First-principles data

With HSE06, we obtain for tetragonal intermetallic BaY2Ag3(1 1 0) (#123) (7.9 Å slab) a workfunction of 2.8 eV. With r2SCAN, we obtain for tetragonal zirconium gallium selenide ZrGaSe(1 0 0) (#129) (5.5 Å slab) an E_surf of 1.5 J/m^2. Calculations on Cu3Au-type Cu3Pt with rVV10 yield an electronic density of states near the Fermi level (within about 0.4 eV) of 0.452 states/eV per atom. With PBEsol, we obtain for a neutral Ag interstitial in Au3Ag2 (P4/m) (30-atom cell, Au-rich) a formation energy of 4.0 eV. Calculations on tetragonal Sc4La2Ge3O2(1 0 1) (#139) (4.2 Å slab) with PBEsol yield a workfunction of 2.5 eV. Calculations on monoclinic indium aluminum gallium phosphide In2Al3GaP6 (#8) with PBEsol yield a heat of formation of -0.2 eV per atom. Calculations on In_As× in trigonal In3As2Sb (#164) (24-site supercell) with LDA yield an electronic density of states near the Fermi level (within about 0.4 eV) of 0.465 states/eV per atom. With PET-OMat-S (machine-learned potential), we obtain for V_Ag× in cubic rubidium silver chromium chloride Rb2AgCrCl6 (#225) (40-atom supercell, referenced to the pure elements) a formation energy of 0.3 eV. Calculations on V_S× in monoclinic ordered In0.75Ga0.25Te0.75S0.25 (#8) (32-atom supercell, referenced to the pure elements) with LDA (remark: doubtful: it includes the strain energy of another functional's geometry) yield a formation energy of 2.4 eV. Calculations on V_Mo× (site 2 of 4) in triclinic tantalum tungsten molybdenum phosphide TaWMo4P6 (#1) (36-site supercell) with PBEsol yield an electronic density of states near the Fermi level (within about 0.4 eV) of 0.382 states/eV per atom. Calculations on orthorhombic Rh3GeBi2 (#36) with PBEsol (remark: without LO-TO splitting) yield a highest phonon wavenumber at q = 0 (without LO–TO splitting) of 250 cm⁻¹. Calculations on Ge_Ga in tetragonal intermetallic Y5Cu4Ga (#123) (site fraction 1/4) with PBEsol yield an electronic density of states near the Fermi level (within about 0.4 eV) of 0.742 states/eV per atom.